First-principles data

## YAu4Ag2 (I4/mmm)
r²SCAN results
remark: doubtful: two programs disagree under PBEsol
refractive index at 193 nm: 1.045